Simulation summary

Formula, Symmetry, System, Theory, Remark, Result
gamma-trititanium pentoxide, "C2/c, monoclinic", "Rh_Ti (site 1 of 2), 1 out of 12", hybrid DFT (HSE06), doubtful: the cell isn't fully relaxed, DOS within ~0.4 eV of EF 0.170 states/eV per atom
monoclinic silicon, "P2_1/m, monoclinic", "(100) slab, film thickness: 14.2 Å, termination: H", PET-OMAD-S (machine-learned potential), -, surface formation energy with respect to the bulk and H2 molecules 0.058 J m-2
trigonal HfSnS2Te2, "P3m1, trigonal", "Sn_Hf^×, 24 atoms/cell", DFT (LDA), -, DOS within ~0.4 eV of EF 0.307 states/eV per atom
ferroelectric LN, -, "In_Li, 1 out of 8", MACE-MPA-0 (machine-learned potential), -, substitution energy E_sub 1.80 eV
triclinic ordered ReS0.5Se0.5Te, "P-1, triclinic", "sheet, number of layers: 3", mBEEF, -, electron affinity 4.27 eV
Sc3ZrSn2, P-4m2, "Nb substituting for Zr, 1 in 4", DFT (r2SCAN), -, substitution energy E_sub 0.48 eV
tetragonal BaNb4O6, "P4/mmm, tetragonal", "Sn_Nb (5-fold site), 1 out of 16", r2SCAN+SOC, -, DOS within ~0.4 eV of EF 0.199 states/eV per atom
rhombohedral Ba2BiTaO6, -, "Cr_Bi, 1 out of 4", DFT (r2SCAN), -, net spin magnetisation per cell 3 μB; maximum local spin moment 2.672 μB